Calculated properties

Crystal	Space group	experimental value	Functional	Remark	Formation energy from the elements [eV/atom]
CsRb2TlCl6	R3	-	DFT-HSE06	-	-1.59
TiTa3Nb2N6	R32	-	DFT-PBEsol	-	-1.39
Lu3GaAlN5	I4mm	-	r2SCAN+rVV10	doubtful: it includes the strain energy of another functional's geometry	-1.45
Zn3Si2GeP6	C2	-	r2SCAN+SOC	-	-0.32
Na2HgCl4	Cmmm	-	DFT (LDA)	-	-1.49
MgV2S5O	Cm	-	DFT-PBEsol	-	-0.97
RbBaP	F-43m	-	PET-OMAD-S (machine-learned potential)	-	-0.61
RbY2TlS4	P-6m2	-	DFT-HSE06	doubtful: it includes the strain energy of another functional's geometry	-1.85
WCu2Ag	P4/mmm	-	optB88-vdW	-	0.25
BaEu3Zn2	P4mm	-	DFT-r2SCAN	-	-0.18
SnSiP2	I-42d	-	DFT (LDA)	doubtful: it includes the strain energy of another functional's geometry	0.03
Ti2NbAl2	Amm2	-	DFT-PBEsol	-	-0.24
Hf3ZrN2S2	P3m1	-	DFT-r2SCAN	-	-1.71
Zr3Ti2NbN6	P3m1	-	DFT-HSE06	doubtful: it includes the strain energy of another functional's geometry	-1.67
HfTiSi4	C2/m	-	DFT-HSE06	-	-0.33
ZrMoIr6	P4/mmm	-	DFT-HSE06	doubtful: it includes the strain energy of another functional's geometry	-0.65
MnRhPtGa	F-43m	-	AM05	doubtful: it includes the strain energy of another functional's geometry	-0.47
SnGe2C	R3m	-	DFT-PBEsol	-	0.47
In2Al5P3As4	R3m	-	DFT-r2SCAN	-	-0.56
ZrNbMoRu	F-43m	-	MACE-MPA-0 (machine-learned potential)	-	-0.27
Ta4Pt	I4/m	-	PET-OMat-S (machine-learned potential)	-	-0.27
YInW2O8	P-3m1	-	DFT-PBEsol	-	-2.33
cotunnite-type CaH2	-	formation enthalpy = -0.643 eV/atom (orthorhombic)	DFT-PBEsol	-	-0.62
Ti6In2O	Fm-3m	-	DFT-PBEsol	-	-0.81
MgLa2SiO6	R-3	-	DFT-HSE06	doubtful: it includes the strain energy of another functional's geometry	-3.27
ScNiCoIn	F-43m	-	RPA@PBEsol	doubtful: it includes the strain energy of another functional's geometry	-0.34
Co3Ag2Ni	C2/m	-	DFT-r2SCAN	doubtful: it includes the strain energy of another functional's geometry	0.33
NiBiTe	Pmn2_1	-	DFT-r2SCAN	-	-0.16
K2MoBr6	R-3	-	TM	doubtful: it includes the strain energy of another functional's geometry	-1.31
Pd5Mn	Cmmm	-	DFT (LDA)	doubtful: it includes the strain energy of another functional's geometry	-0.05
MoNi2Si2	P4/mbm	-	LAK	doubtful: it includes the strain energy of another functional's geometry	-0.33
Zr2CO	Pmma	-	SevenNet-0 (machine-learned potential)	-	-1.66